* antiperovskite Mn3InN (space group Pm-3m, #221), (310) surface plane: r2SCAN specific surface energy 1.17 J/m2
* Ga2BiP (space group I-42d, #122): HSE06 calculated VBM–CBM gap 0.55 eV
* ordered ZnTe0.75S0.25 (space group P-43m, #215): DD-r²SCANH with spin-orbit coupling offset of the lowest direct gap above the band gap computed with DD-r²SCANH 0.04 eV
* KSrCu2Te4 (space group I4mm, #107): r²SCAN+rVV10 ρ_calc 5.76 g/cm³, decomposition energy (negative if stable) 35 meV/atom, E_coh per atom 3.43 eV/atom, density of states at the Fermi energy 0.24 per eV per atom
* ScAl2Ge2 (space group P-3m1, #164): r2SCAN K_0 81 GPa
* ZnGaON (space group Pca2_1, #29): r2SCAN electron-phonon coupling strength calculated with r2SCAN for 0.05 added electrons per atom 0.193, logarithmic average phonon frequency ω_log at a doping of 0.05 electrons per atom in r2SCAN 38.9 meV, superconducting critical temperature T_c at an electron doping of 0.05 per atom (anisotropic theory, r2SCAN) 0.0 K, r2SCAN superconducting transition temperature at a doping of 0.05 electrons per atom 0.0 K
* ThB2O5 (space group C2/c, #15): r²SCAN, harmonic r2SCAN-calculated lowest optical vibrational frequency at Γ (minus sign for imaginary modes) 44 cm⁻¹, highest Γ-point phonon frequency without LO-TO splitting (r2SCAN) 1452 cm⁻¹, r2SCAN frequency of the softest cell-doubling mode (imaginary shown as negative) 24 cm⁻¹, largest-magnitude imaginary frequency in the r2SCAN phonon spectrum (shown as negative, 0 if none) 0 cm⁻¹, max. phonon freq. (r2SCAN) 1534 cm⁻¹, average phonon frequency ⟨ω⟩ calculated with r2SCAN 540 cm⁻¹
* NbPt6Ga (space group P4/mmm, #123): linear response in r²SCAN electron-phonon coupling parameter λ_el-ph 0.14